At the HSE level, InV2O5 [Cmcm] (remark: the magnetic order is undecided) shows a net magnetic moment μ of 0.38 μB/atom.
According to r2SCAN+rVV10, In2BiAs [P-4m2, tetragonal] has a net magnetic moment μ of 0.00 μB/atom.
According to r²SCAN, LuYO3 [Pnma] has a net magnetic moment μ of 0.00 μB/atom.
At the r²SCAN level, Pd4Au3Pb [Fmmm, orthorhombic] shows a net magnetic moment μ of 0.00 μB/atom.
At the r2SCAN+rVV10 level, Ga2V3O8 [Cmce, orthorhombic] shows a net magnetic moment μ of 0.00 μB/atom.
At the r2SCAN+rVV10 level, NbSeS [P-3m1, trigonal] (remark: the magnetic order is undecided) shows a net magnetic moment μ of 0.28 μB/atom.
At the r²SCAN level, TiV6W5 [Immm, orthorhombic] (remark: the magnetic order is undecided) shows a net magnetic moment μ of 0.08 μB/atom.
At the r²SCAN level, Y2Ni4Ga3 [Cmce, orthorhombic] shows a net magnetic moment μ of 0.00 μB/atom.
At the PBE0 level, KOCN [Ima2] shows a net magnetic moment μ of 0.00 μB/atom.
According to r²SCAN, Gd3(BO3)2(OH)3 [Cc] (remark: the magnetic order is undecided) has a net magnetic moment μ of 0.41 μB/atom.
At the r2SCAN+rVV10 level, Na15Ba12HfAs16 [P1, triclinic] shows a net magnetic moment μ of 0.00 μB/atom.
According to r²SCAN, Th5GeS4 [Immm, orthorhombic] has a net magnetic moment μ of 0.00 μB/atom.
According to GGA-PBEsol, Ti3SiC2 [P6_3/mmc, hexagonal] has a net magnetic moment μ of 0.00 μB/atom.
At the r²SCAN level, LiCa2Si3 [Pnnm, orthorhombic] shows a net magnetic moment μ of 0.00 μB/atom.
At the r2SCAN+rVV10 level, CdGaON [Pna2_1, orthorhombic] shows a net magnetic moment μ of 0.00 μB/atom.
At the r²SCAN level, MgPt5As [P4/mmm, tetragonal] shows a net magnetic moment μ of 0.00 μB/atom.
At the GGA-PBEsol level, Zr4C3N [R-3m, rhombohedral] shows a net magnetic moment μ of 0.00 μB/atom.
According to r²SCAN, CeRu2B2 [Fddd, orthorhombic] has a net magnetic moment μ of 0.00 μB/atom.
At the r²SCAN level, Hf2PdSb3 [P-4m2, tetragonal] shows a net magnetic moment μ of 0.00 μB/atom.
At the r²SCAN level, Mn28Ni [I-43m, cubic] shows a net magnetic moment μ of 0.00 μB/atom.
According to r²SCAN, DyMn2Ge2 [I4/mmm, tetragonal] (remark: 4f moments left out) has a net magnetic moment μ of 0.00 μB/atom.
According to r²SCAN, CoNiSb2 [P-3m1, trigonal] (remark: the magnetic order is undecided) has a net magnetic moment μ of 0.00 μB/atom.
According to r²SCAN, LaRu2Si2N [I4/mmm] has a net magnetic moment μ of 0.00 μB/atom.
According to HSE, Cu12Sb3AsS16 [Amm2, orthorhombic] has a net magnetic moment μ of 0.00 μB/atom.
At the r²SCAN level, Y2ZrO5 [Cmcm, orthorhombic] shows a net magnetic moment μ of 0.00 μB/atom.
According to r2SCAN+rVV10, CuMnInSe3 [Cm, monoclinic] has a net magnetic moment μ of 0.00 μB/atom.
At the HSE level, AlH3 [Pnnm] shows a net magnetic moment μ of 0.00 μB/atom.
At the r²SCAN level, Pt5Te4 [P2_1/c, monoclinic] shows a net magnetic moment μ of 0.00 μB/atom.
At the r²SCAN level, CrNi4 [I4/m] shows a net magnetic moment μ of 0.00 μB/atom.
At the r²SCAN level, Pd3AgBe2 [P4/mmm] shows a net magnetic moment μ of 0.00 μB/atom.
At the r2SCAN+rVV10 level, BiInTe2 [R-3m, rhombohedral] shows a net magnetic moment μ of 0.00 μB/atom.
At the r²SCAN level, Rb2U3O8(TeO3)2 [P-1, triclinic] shows a net magnetic moment μ of 0.00 μB/atom.